Relaxed structures from a DFT study of P substituting for Al at the Σ5 (210)[001] symmetric tilt grain boundary in CsCl-type RuAl

They can include metastable forms and reference structures, such as a clean host or a free molecule. Learned potentials proposed many of the starting structures, and made any amorphous part.

A periodic cell (Al101PRu102), relaxed in r2SCAN with the first 36 atoms held:
204
Lattice="8.9491 0 0 0 13.3405 0 0 0 23.1187" pbc="T T T"
Al 1.492 8.792 0.239
Al 4.475 8.792 0.239
Al 7.458 8.792 0.239
Ru 0 10.866 0.193
Ru 2.983 10.866 0.193
Ru 5.966 10.866 0.193
Al 1.492 2.019 0.323
Al 4.475 2.019 0.323
Al 7.458 2.019 0.323
Ru 0 4.009 0.529
Ru 2.983 4.009 0.529
Ru 5.966 4.009 0.529
Al 1.492 5.805 1.626
Al 4.475 5.805 1.626
Al 7.458 5.805 1.626
Al 1.492 12.457 1.63
Al 4.475 12.457 1.63
Al 7.458 12.457 1.63
Ru 0 7.885 1.984
Ru 2.983 7.885 1.984
Ru 5.966 7.885 1.984
Al 1.492 3.628 21.249
Al 4.475 3.628 21.249
Al 7.458 3.628 21.249
Ru 0 8.159 21.508
Ru 2.983 8.159 21.508
Ru 5.966 8.159 21.508
Ru 0 1.497 21.608
Ru 2.983 1.497 21.608
Ru 5.966 1.497 21.608
Al 1.492 12.789 22.153
Al 4.475 12.789 22.153
Al 7.458 12.789 22.153
Ru 1.492 6.187 22.344
Ru 4.475 6.187 22.344
Ru 7.458 6.187 22.344
Ru 0 1.167 2.053
Ru 2.983 1.168 2.053
Ru 5.966 1.167 2.052
Al 1.492 3.219 2.717
Al 4.475 3.219 2.716
Al 7.458 3.219 2.716
Al 1.492 9.857 2.742
Al 4.479 9.859 2.738
Al 7.454 9.859 2.739
Ru 2.987 5.176 3.465
Ru 5.967 5.168 3.469
Ru 8.946 5.176 3.465
Ru 0 11.792 3.462
Ru 2.984 11.792 3.462
Ru 5.967 11.795 3.462
Al 1.492 0.488 4.095
Al 4.478 0.488 4.094
Al 7.455 0.488 4.094
Al 1.492 7.194 4.077
Al 4.467 7.198 4.064
Al 7.466 7.198 4.064
Ru 2.989 2.48 4.71
Ru 5.966 2.491 4.712
Ru 8.943 2.48 4.71
Ru 2.99 9.158 4.723
Ru 5.966 9.163 4.728
Ru 8.943 9.158 4.723
Al 1.492 4.423 5.375
Al 4.467 4.461 5.453
Al 7.465 4.46 5.453
Al 1.492 11.111 5.516
Al 4.477 11.108 5.522
Al 7.456 11.107 5.522
Ru 5.966 6.508 6.04
Ru 0.052 6.475 6.136
Ru 2.931 6.476 6.136
Ru 0.001 13.132 6.079
Ru 2.983 13.132 6.078
Ru 5.967 13.135 6.078
Al 1.492 1.822 6.705
Al 4.466 1.823 6.702
Al 7.466 1.823 6.702
Al 4.474 8.485 6.711
Al 7.458 8.485 6.71
Al 1.491 8.554 6.672
Ru 5.966 3.784 7.43
Ru 0.057 3.861 7.448
Ru 2.925 3.861 7.447
Ru 2.988 10.395 7.557
Ru 5.966 10.392 7.556
Ru 8.945 10.395 7.557
P 1.491 5.787 7.911
Al 4.544 5.816 7.97
Al 7.388 5.817 7.97
Al 1.492 12.481 8.037
Al 4.478 12.483 8.036
Al 7.455 12.483 8.036
Ru 2.988 1.172 8.723
Ru 5.966 1.17 8.723
Ru 8.944 1.172 8.723
Ru 0.051 7.714 8.757
Ru 2.932 7.714 8.758
Ru 5.966 7.789 8.839
Al 4.474 3.095 9.447
Al 7.458 3.095 9.447
Al 1.491 3.021 9.51
Al 1.492 9.691 9.678
Al 4.447 9.69 9.683
Al 7.486 9.69 9.683
Ru 0.059 5.194 9.87
Ru 2.925 5.193 9.87
Ru 5.967 5.188 9.97
Ru 2.985 11.836 10.044
Ru 5.966 11.827 10.038
Ru 8.948 11.836 10.044
Al 1.492 0.528 10.59
Al 4.484 0.547 10.59
Al 7.449 0.547 10.59
Ru 4.39 7.142 10.783
Ru 7.541 7.143 10.783
Ru 1.491 7.167 10.81
Ru 0.002 2.473 11.74
Ru 2.98 2.473 11.739
Ru 5.966 2.497 11.752
Al 1.492 4.562 11.788
Al 4.44 4.56 11.779
Al 7.492 4.56 11.779
Al 1.492 11.325 11.879
Al 4.478 11.319 11.877
Al 7.454 11.319 11.877
Ru 0.004 9.338 12.097
Ru 2.978 9.338 12.097
Ru 5.966 9.32 12.061
Al 1.491 0.886 13.187
Al 4.476 0.887 13.185
Al 7.455 0.886 13.185
Al 1.492 7.547 13.202
Al 4.473 7.541 13.18
Al 7.459 7.541 13.18
Ru 0.003 5.466 13.543
Ru 2.98 5.466 13.543
Ru 5.966 5.457 13.516
Ru 2.985 12.177 13.605
Ru 5.966 12.172 13.607
Ru 8.947 12.177 13.605
Al 1.492 3.484 14.291
Al 4.479 3.484 14.281
Al 7.453 3.484 14.281
Al 1.491 10.13 14.278
Al 4.474 10.125 14.27
Al 7.458 10.124 14.27
Ru 2.983 1.548 15.02
Ru 5.965 1.545 15.019
Ru 8.948 1.548 15.02
Ru 2.987 8.178 15.03
Ru 5.966 8.176 15.018
Ru 8.946 8.178 15.03
Al 1.492 6.142 15.62
Al 4.48 6.14 15.611
Al 7.452 6.14 15.611
Al 1.491 12.849 15.65
Al 4.474 12.85 15.652
Al 7.458 12.85 15.652
Ru 2.986 4.173 16.276
Ru 5.966 4.172 16.274
Ru 8.947 4.173 16.276
Ru 2.984 10.853 16.265
Ru 5.966 10.853 16.263
Ru 8.948 10.853 16.265
Al 1.492 8.883 17.011
Al 4.478 8.884 17.01
Al 7.455 8.884 17.01
Al 1.492 2.234 17.079
Al 4.475 2.232 17.08
Al 7.457 2.232 17.079
Ru 0 0.209 17.635
Ru 2.982 0.209 17.635
Ru 5.966 0.208 17.636
Ru 2.985 6.835 17.61
Ru 5.966 6.836 17.61
Ru 8.948 6.835 17.61
Al 1.492 4.845 18.257
Al 4.476 4.845 18.258
Al 7.457 4.845 18.258
Al 1.492 11.524 18.258
Al 4.475 11.524 18.258
Al 7.457 11.524 18.258
Ru 0 9.545 18.998
Ru 2.984 9.545 18.998
Ru 5.966 9.545 18.999
Ru 0 2.943 19.111
Ru 2.983 2.943 19.111
Ru 5.966 2.943 19.11
Al 1.492 7.519 19.525
Al 4.475 7.519 19.526
Al 7.458 7.519 19.526
Al 1.492 0.86 19.596
Al 4.475 0.86 19.596
Al 7.458 0.86 19.596
Ru 0 12.174 20.284
Ru 2.983 12.174 20.284
Ru 5.966 12.174 20.284
Ru 0 5.553 20.362
Ru 2.983 5.553 20.362
Ru 5.966 5.553 20.362
Al 1.492 10.257 21.021
Al 4.475 10.257 21.021
Al 7.458 10.257 21.021

A periodic cell (Al101PRu102), relaxed in r2SCAN with the first 36 atoms held:
204
Lattice="8.9491 0 0 0 13.3405 0 0 0 23.1187" pbc="T T T"
Al 1.492 8.792 0.239
Al 4.475 8.792 0.239
Al 7.458 8.792 0.239
Ru 0 10.866 0.193
Ru 2.983 10.866 0.193
Ru 5.966 10.866 0.193
Al 1.492 2.019 0.323
Al 4.475 2.019 0.323
Al 7.458 2.019 0.323
Ru 0 4.009 0.529
Ru 2.983 4.009 0.529
Ru 5.966 4.009 0.529
Al 1.492 5.805 1.626
Al 4.475 5.805 1.626
Al 7.458 5.805 1.626
Al 1.492 12.457 1.63
Al 4.475 12.457 1.63
Al 7.458 12.457 1.63
Ru 0 7.885 1.984
Ru 2.983 7.885 1.984
Ru 5.966 7.885 1.984
Al 1.492 3.628 21.249
Al 4.475 3.628 21.249
Al 7.458 3.628 21.249
Ru 0 8.159 21.508
Ru 2.983 8.159 21.508
Ru 5.966 8.159 21.508
Ru 0 1.497 21.608
Ru 2.983 1.497 21.608
Ru 5.966 1.497 21.608
Al 1.492 12.789 22.153
Al 4.475 12.789 22.153
Al 7.458 12.789 22.153
Ru 1.492 6.187 22.344
Ru 4.475 6.187 22.344
Ru 7.458 6.187 22.344
Ru 0.001 1.164 2.054
Ru 2.982 1.164 2.054
Ru 5.966 1.164 2.053
Al 1.492 3.214 2.717
Al 4.477 3.215 2.715
Al 7.456 3.215 2.715
Al 1.492 9.858 2.74
Al 4.475 9.856 2.744
Al 7.457 9.856 2.744
Ru 0 5.16 3.465
Ru 2.984 5.16 3.465
Ru 5.967 5.163 3.464
Ru 2.986 11.799 3.462
Ru 5.966 11.792 3.463
Ru 8.947 11.799 3.463
Al 1.492 0.478 4.111
Al 4.464 0.483 4.098
Al 7.469 0.483 4.098
Al 1.492 7.191 4.061
Al 4.478 7.193 4.062
Al 7.455 7.193 4.062
Ru 2.988 2.472 4.706
Ru 5.966 2.476 4.708
Ru 8.945 2.471 4.706
Ru 2.986 9.154 4.727
Ru 5.967 9.164 4.736
Ru 8.947 9.154 4.727
Al 1.492 4.452 5.449
Al 4.477 4.454 5.448
Al 7.456 4.454 5.448
Al 1.492 11.073 5.442
Al 4.465 11.104 5.518
Al 7.468 11.104 5.518
Ru 0.002 6.498 6.057
Ru 2.981 6.498 6.056
Ru 5.966 6.506 6.058
Ru 5.966 13.124 6.056
Ru 0.052 13.092 6.158
Ru 2.933 13.092 6.158
Al 4.471 1.8 6.7
Al 7.462 1.8 6.701
Al 1.492 1.87 6.671
Al 1.492 8.49 6.721
Al 4.454 8.495 6.716
Al 7.478 8.495 6.716
Ru 2.99 3.779 7.441
Ru 5.966 3.783 7.435
Ru 8.942 3.779 7.441
Ru 5.966 10.379 7.538
Ru 0.056 10.466 7.551
Ru 2.927 10.468 7.55
Al 1.492 5.811 7.971
Al 4.475 5.814 7.966
Al 7.457 5.814 7.966
P 1.492 12.48 7.997
Al 4.554 12.466 8.032
Al 7.378 12.466 8.031
Ru 0.043 1.083 8.699
Ru 2.94 1.083 8.699
Ru 5.966 1.163 8.726
Ru 2.99 7.776 8.816
Ru 5.966 7.779 8.813
Ru 8.941 7.776 8.816
Al 1.492 3.059 9.439
Al 4.456 3.054 9.45
Al 7.476 3.054 9.45
Al 1.492 9.617 9.75
Al 4.47 9.711 9.666
Al 7.462 9.711 9.666
Ru 2.986 5.16 9.948
Ru 5.967 5.152 9.936
Ru 8.948 5.159 9.947
Ru 0.056 11.842 9.957
Ru 2.928 11.842 9.958
Ru 5.966 11.833 10.068
Al 4.462 0.528 10.582
Al 7.471 0.527 10.582
Al 1.492 0.568 10.651
Ru 1.49 7.107 10.808
Ru 4.489 7.118 10.791
Ru 7.443 7.118 10.792
Ru 5.966 2.446 11.701
Ru 0 2.452 11.715
Ru 2.983 2.452 11.715
Al 1.492 4.523 11.797
Al 4.482 4.526 11.796
Al 7.451 4.526 11.796
Al 1.491 11.334 11.867
Al 4.431 11.333 11.858
Al 7.502 11.333 11.858
Ru 0.002 9.344 12.074
Ru 2.98 9.344 12.075
Ru 5.966 9.357 12.058
Al 1.491 0.91 13.213
Al 4.473 0.901 13.184
Al 7.459 0.901 13.184
Al 1.492 7.55 13.184
Al 4.476 7.555 13.176
Al 7.457 7.555 13.177
Ru -0.001 5.466 13.53
Ru 2.984 5.465 13.529
Ru 5.966 5.469 13.534
Ru 0.007 12.189 13.611
Ru 2.976 12.19 13.61
Ru 5.966 12.192 13.56
Al 1.492 3.501 14.317
Al 4.475 3.501 14.315
Al 7.458 3.501 14.315
Al 1.492 10.133 14.263
Al 4.482 10.141 14.258
Al 7.45 10.141 14.258
Ru 2.988 1.556 15.03
Ru 5.966 1.555 15.02
Ru 8.943 1.556 15.03
Ru 2.985 8.189 15.018
Ru 5.966 8.189 15.017
Ru 8.947 8.189 15.018
Al 1.492 6.152 15.61
Al 4.474 6.152 15.61
Al 7.459 6.152 15.61
Al 4.482 12.853 15.641
Al 7.45 12.853 15.642
Al 1.492 12.858 15.658
Ru 0.001 4.186 16.287
Ru 2.983 4.186 16.288
Ru 5.967 4.186 16.287
Ru 2.985 10.86 16.258
Ru 5.966 10.861 16.255
Ru 8.947 10.86 16.258
Al 1.492 8.891 17.004
Al 4.475 8.89 17.005
Al 7.458 8.891 17.005
Al 1.492 2.24 17.085
Al 4.477 2.242 17.085
Al 7.455 2.242 17.085
Ru 2.986 0.214 17.634
Ru 5.966 0.214 17.633
Ru 8.946 0.214 17.634
Ru 0.001 6.845 17.608
Ru 2.983 6.845 17.608
Ru 5.966 6.844 17.607
Al 1.492 4.855 18.265
Al 4.475 4.855 18.265
Al 7.458 4.855 18.265
Al 1.492 11.529 18.253
Al 4.475 11.528 18.253
Al 7.457 11.528 18.254
Ru 0.001 9.55 18.995
Ru 2.983 9.55 18.995
Ru 5.966 9.551 18.995
Ru 0.001 2.947 19.113
Ru 2.984 2.947 19.113
Ru 5.967 2.948 19.114
Al 1.492 7.525 19.524
Al 4.475 7.525 19.524
Al 7.458 7.525 19.524
Al 1.492 0.862 19.594
Al 4.475 0.863 19.596
Al 7.457 0.863 19.596
Ru 0.001 12.176 20.282
Ru 2.983 12.176 20.282
Ru 5.966 12.176 20.282
Ru 0.001 5.557 20.363
Ru 2.983 5.557 20.363
Ru 5.966 5.557 20.363
Al 1.492 10.257 21.019
Al 4.475 10.258 21.02
Al 7.458 10.258 21.02

A periodic cell (Al101PRu102), relaxed in r2SCAN with the first 36 atoms held:
204
Lattice="8.9491 0 0 0 13.3405 0 0 0 23.1187" pbc="T T T"
Al 1.492 8.792 0.239
Al 4.475 8.792 0.239
Al 7.458 8.792 0.239
Ru 0 10.866 0.193
Ru 2.983 10.866 0.193
Ru 5.966 10.866 0.193
Al 1.492 2.019 0.323
Al 4.475 2.019 0.323
Al 7.458 2.019 0.323
Ru 0 4.009 0.529
Ru 2.983 4.009 0.529
Ru 5.966 4.009 0.529
Al 1.492 5.805 1.626
Al 4.475 5.805 1.626
Al 7.458 5.805 1.626
Al 1.492 12.457 1.63
Al 4.475 12.457 1.63
Al 7.458 12.457 1.63
Ru 0 7.885 1.984
Ru 2.983 7.885 1.984
Ru 5.966 7.885 1.984
Al 1.492 3.628 21.249
Al 4.475 3.628 21.249
Al 7.458 3.628 21.249
Ru 0 8.159 21.508
Ru 2.983 8.159 21.508
Ru 5.966 8.159 21.508
Ru 0 1.497 21.608
Ru 2.983 1.497 21.608
Ru 5.966 1.497 21.608
Al 1.492 12.789 22.153
Al 4.475 12.789 22.153
Al 7.458 12.789 22.153
Ru 1.492 6.187 22.344
Ru 4.475 6.187 22.344
Ru 7.458 6.187 22.344
Ru 0 1.172 2.053
Ru 2.983 1.172 2.053
Ru 5.966 1.171 2.052
Al 1.492 3.223 2.718
Al 4.473 3.222 2.718
Al 7.459 3.222 2.718
Al 1.492 9.857 2.74
Al 4.479 9.858 2.736
Al 7.454 9.858 2.736
Ru -0.001 11.799 3.447
Ru 2.984 11.799 3.447
Ru 5.966 11.801 3.443
Ru 0 5.173 3.473
Ru 2.983 5.173 3.474
Ru 5.966 5.169 3.47
Al 1.492 0.495 4.093
Al 4.479 0.499 4.09
Al 7.453 0.498 4.09
Al 1.492 7.203 4.062
Al 4.476 7.198 4.065
Al 7.456 7.198 4.065
Ru 0 2.492 4.713
Ru 2.983 2.493 4.713
Ru 5.967 2.496 4.713
Ru 2.993 9.167 4.718
Ru 5.967 9.158 4.726
Ru 8.941 9.167 4.718
Al 1.491 4.463 5.46
Al 4.474 4.462 5.461
Al 7.458 4.462 5.461
Al 1.492 11.122 5.473
Al 4.501 11.125 5.471
Al 7.433 11.125 5.472
Ru 2.984 6.508 6.072
Ru 5.966 6.508 6.069
Ru 8.947 6.508 6.073
Ru 2.995 13.134 6.063
Ru 5.966 13.145 6.079
Ru 8.938 13.134 6.063
Al 1.492 1.816 6.708
Al 4.472 1.824 6.712
Al 7.46 1.824 6.712
Al 1.492 8.473 6.652
Al 4.473 8.486 6.727
Al 7.459 8.486 6.726
Ru 5.966 3.802 7.449
Ru 0.006 3.799 7.451
Ru 2.977 3.8 7.451
Ru 0.006 10.407 7.48
Ru 2.977 10.407 7.479
Ru 5.966 10.404 7.525
Al 4.462 5.839 7.988
Al 7.47 5.839 7.988
Al 1.491 5.858 7.993
Al 1.492 12.529 7.98
Al 4.481 12.468 8.036
Al 7.452 12.468 8.036
Ru 2.985 1.133 8.739
Ru 5.966 1.15 8.73
Ru 8.948 1.134 8.74
Ru 5.966 7.769 8.835
Ru 0.073 7.905 8.923
Ru 2.908 7.906 8.924
P 1.492 9.889 9.194
Al 1.492 3.051 9.467
Al 4.475 3.063 9.46
Al 7.457 3.063 9.461
Al 4.557 9.7 9.679
Al 7.375 9.7 9.679
Ru 0 5.171 9.946
Ru 2.984 5.172 9.945
Ru 5.967 5.165 9.956
Ru 0.046 11.703 9.993
Ru 2.938 11.703 9.993
Ru 5.966 11.838 10.076
Al 1.492 0.471 10.597
Al 4.466 0.513 10.597
Al 7.466 0.513 10.597
Ru 4.466 7.128 10.823
Ru 7.465 7.128 10.823
Ru 1.49 7.072 10.901
Ru 0 2.436 11.723
Ru 2.982 2.436 11.723
Ru 5.966 2.451 11.746
Al 1.492 4.517 11.801
Al 4.47 4.518 11.802
Al 7.462 4.519 11.802
Al 1.491 11.235 11.887
Al 4.435 11.288 11.874
Al 7.497 11.289 11.874
Ru 2.983 9.255 12.116
Ru 5.966 9.33 12.098
Ru 8.948 9.256 12.117
Al 1.491 0.877 13.188
Al 4.47 0.87 13.189
Al 7.462 0.87 13.189
Al 4.494 7.515 13.211
Al 7.438 7.515 13.211
Al 1.492 7.513 13.251
Ru 0.001 5.441 13.55
Ru 2.982 5.441 13.55
Ru 5.966 5.431 13.547
Ru 0.011 12.154 13.611
Ru 2.972 12.155 13.611
Ru 5.966 12.158 13.572
Al 1.492 3.471 14.316
Al 4.474 3.467 14.311
Al 7.458 3.467 14.311
Al 1.492 10.103 14.297
Al 4.48 10.113 14.275
Al 7.452 10.113 14.275
Ru 0 1.528 15.026
Ru 2.982 1.528 15.026
Ru 5.966 1.528 15.02
Ru 2.994 8.165 15.045
Ru 5.966 8.162 15.046
Ru 8.939 8.164 15.045
Al 1.492 6.125 15.636
Al 4.475 6.12 15.628
Al 7.458 6.12 15.628
Al 4.481 12.83 15.644
Al 7.451 12.83 15.644
Al 1.491 12.834 15.657
Ru 0 4.158 16.292
Ru 2.984 4.158 16.292
Ru 5.966 4.158 16.291
Ru 2.986 10.844 16.27
Ru 5.966 10.842 16.268
Ru 8.946 10.844 16.271
Al 1.492 8.874 17.018
Al 4.475 8.877 17.024
Al 7.458 8.877 17.024
Al 1.492 2.219 17.086
Al 4.476 2.219 17.084
Al 7.456 2.219 17.084
Ru 2.985 0.197 17.636
Ru 5.966 0.197 17.636
Ru 8.946 0.197 17.636
Ru 0 6.827 17.619
Ru 2.984 6.827 17.619
Ru 5.967 6.826 17.619
Al 1.492 4.837 18.269
Al 4.475 4.837 18.269
Al 7.458 4.837 18.269
Al 1.492 11.516 18.261
Al 4.476 11.516 18.262
Al 7.457 11.516 18.262
Ru 0.002 9.54 19.004
Ru 2.982 9.54 19.004
Ru 5.966 9.541 19.005
Ru 0 2.933 19.115
Ru 2.984 2.933 19.115
Ru 5.967 2.934 19.116
Al 1.492 7.513 19.53
Al 4.475 7.514 19.53
Al 7.458 7.514 19.53
Al 1.492 0.852 19.596
Al 4.475 0.852 19.597
Al 7.457 0.852 19.597
Ru 0.001 12.171 20.286
Ru 2.983 12.171 20.286
Ru 5.966 12.17 20.287
Ru 0 5.548 20.367
Ru 2.983 5.549 20.367
Ru 5.966 5.549 20.366
Al 1.492 10.256 21.025
Al 4.474 10.256 21.025
Al 7.458 10.256 21.024

A slab (Al101PRu102, net moment 1.7 μB), relaxed in r2SCAN with the first 36 atoms held:
204
Lattice="8.9491 0 0 0 13.3405 0 0 0 34.93" pbc="T T F"
Al 1.495 3.651 14.6
Al 4.478 3.651 14.6
Al 7.461 3.651 14.6
Ru 0.003 8.196 14.879
Ru 2.986 8.196 14.879
Ru 5.969 8.196 14.879
Ru 0.003 1.522 14.97
Ru 2.986 1.522 14.97
Ru 5.969 1.522 14.97
Al 1.495 12.817 15.51
Al 4.478 12.817 15.51
Al 7.461 12.817 15.51
Ru 1.495 6.225 15.707
Ru 4.478 6.225 15.707
Ru 7.461 6.225 15.707
Ru 0.003 10.901 16.637
Ru 2.986 10.901 16.637
Ru 5.969 10.901 16.637
Al 1.495 8.833 16.731
Al 4.478 8.833 16.731
Al 7.461 8.833 16.731
Al 1.495 2.046 16.805
Al 4.478 2.046 16.805
Al 7.461 2.046 16.805
Ru 0.003 4.036 16.999
Ru 2.986 4.036 16.999
Ru 5.969 4.036 16.999
Al 1.495 5.83 18.106
Al 4.478 5.83 18.106
Al 7.461 5.83 18.106
Al 1.495 12.474 18.094
Al 4.478 12.474 18.094
Al 7.461 12.474 18.094
Ru 0.003 7.904 18.471
Ru 2.986 7.904 18.471
Ru 5.969 7.904 18.471
Al 4.551 0.719 6.541
Al 7.387 0.718 6.541
Al 1.494 7.34 6.498
Al 4.484 7.346 6.502
Al 7.454 7.346 6.501
P 1.495 0.573 6.733
Ru 2.993 5.459 7.011
Ru 5.969 5.452 7.018
Ru 8.944 5.459 7.01
Ru 5.968 12.146 7.014
Ru 0.022 12.204 7.031
Ru 2.967 12.204 7.031
Al 4.465 3.53 7.73
Al 7.473 3.53 7.73
Al 1.494 3.577 7.737
Al 1.495 10.212 7.691
Al 4.485 10.198 7.709
Al 7.453 10.198 7.709
Ru 0.038 1.55 8.264
Ru 2.95 1.55 8.263
Ru 0.005 8.227 8.272
Ru 2.984 8.226 8.272
Ru 5.969 8.214 8.284
Ru 5.969 1.579 8.353
Al 1.494 6.176 8.998
Al 4.471 6.174 9.001
Al 7.467 6.174 9.001
Al 4.484 12.858 9.026
Al 7.454 12.858 9.026
Al 1.495 12.835 9.087
Ru 0.003 4.176 9.701
Ru 2.986 4.176 9.701
Ru 5.969 4.185 9.695
Ru 2.99 10.865 9.671
Ru 5.969 10.864 9.681
Ru 8.948 10.865 9.671
Al 1.495 8.878 10.322
Al 4.476 8.873 10.326
Al 7.462 8.873 10.326
Al 1.495 2.23 10.414
Al 4.48 2.236 10.43
Al 7.459 2.236 10.431
Ru 2.993 0.231 10.997
Ru 5.969 0.22 11.001
Ru 8.946 0.231 10.997
Ru 0.005 6.858 10.973
Ru 2.985 6.859 10.973
Ru 5.97 6.859 10.975
Al 1.495 4.874 11.648
Al 4.478 4.875 11.647
Al 7.461 4.875 11.647
Al 1.495 11.546 11.643
Al 4.476 11.546 11.645
Al 7.463 11.546 11.645
Ru 0.004 9.558 12.338
Ru 2.986 9.558 12.338
Ru 5.97 9.558 12.34
Ru 0.005 2.961 12.468
Ru 2.985 2.961 12.468
Ru 5.97 2.965 12.474
Al 1.495 7.552 12.891
Al 4.477 7.552 12.89
Al 7.462 7.552 12.89
Al 1.495 0.89 12.955
Al 4.479 0.891 12.959
Al 7.459 0.891 12.959
Ru 0.004 12.208 13.645
Ru 2.986 12.208 13.645
Ru 5.969 12.206 13.647
Ru 0.004 5.59 13.73
Ru 2.987 5.59 13.73
Ru 5.97 5.591 13.73
Al 1.495 10.283 14.361
Al 4.477 10.283 14.363
Al 7.462 10.283 14.363
Ru 0.003 1.186 18.533
Ru 2.986 1.186 18.533
Ru 5.969 1.187 18.533
Al 1.495 3.24 19.198
Al 4.478 3.24 19.197
Al 7.461 3.24 19.197
Al 1.495 9.862 19.256
Al 4.478 9.863 19.254
Al 7.461 9.863 19.254
Ru 0.004 5.191 19.944
Ru 2.986 5.19 19.944
Ru 5.97 5.19 19.943
Ru 0.004 11.814 19.919
Ru 2.986 11.814 19.919
Ru 5.97 11.814 19.918
Al 1.495 0.504 20.577
Al 4.478 0.503 20.577
Al 7.461 0.503 20.577
Al 1.495 7.21 20.563
Al 4.478 7.21 20.562
Al 7.461 7.21 20.562
Ru 0.003 2.505 21.189
Ru 2.986 2.505 21.189
Ru 5.97 2.506 21.188
Ru 0.002 9.168 21.23
Ru 2.989 9.169 21.229
Ru 5.97 9.168 21.23
Al 1.495 4.488 21.914
Al 4.479 4.487 21.914
Al 7.46 4.487 21.914
Al 1.495 11.144 21.946
Al 4.479 11.145 21.946
Al 7.461 11.144 21.946
Ru 0.002 6.516 22.576
Ru 2.988 6.516 22.575
Ru 5.97 6.516 22.573
Ru 0.004 13.147 22.566
Ru 2.986 13.147 22.566
Ru 5.97 13.147 22.566
Al 1.495 1.827 23.182
Al 4.48 1.827 23.181
Al 7.459 1.827 23.182
Al 1.496 8.498 23.22
Al 4.482 8.495 23.232
Al 7.457 8.495 23.232
Ru 0.001 3.82 23.885
Ru 2.988 3.82 23.885
Ru 5.969 3.822 23.887
Ru 0.004 10.452 23.942
Ru 2.987 10.452 23.942
Ru 5.97 10.454 23.944
Al 1.496 5.826 24.502
Al 4.482 5.831 24.51
Al 7.457 5.831 24.51
Al 1.495 12.466 24.57
Al 4.479 12.463 24.568
Al 7.461 12.463 24.568
Ru 0.001 1.121 25.17
Ru 2.991 1.12 25.17
Ru 5.97 1.118 25.172
Ru 0.014 7.796 25.363
Ru 2.977 7.796 25.363
Ru 5.97 7.791 25.382
Al 1.496 3.06 25.828
Al 4.488 3.072 25.835
Al 7.451 3.071 25.835
Al 1.496 9.877 25.921
Al 4.478 9.861 25.924
Al 7.463 9.862 25.924
Ru 0.009 5.102 26.471
Ru 2.983 5.103 26.472
Ru 5.97 5.135 26.498
Ru 0.001 11.91 26.662
Ru 2.992 11.91 26.662
Ru 5.971 11.903 26.664
Al 1.496 0.567 27.178
Al 4.482 0.569 27.184
Al 7.458 0.569 27.184
Ru 1.494 7.078 27.326
Ru 4.42 7.084 27.335
Ru 7.522 7.084 27.333
Ru 0.005 2.545 27.848
Ru 2.987 2.545 27.849
Ru 5.97 2.547 27.859
Ru 0.022 9.133 27.89
Ru 2.971 9.133 27.89
Ru 5.971 9.09 27.878
Al 1.496 4.474 28.375
Al 4.473 4.477 28.382
Al 7.468 4.476 28.381
Al 4.485 11.037 28.426
Al 7.456 11.037 28.426
Al 1.496 11.072 28.432
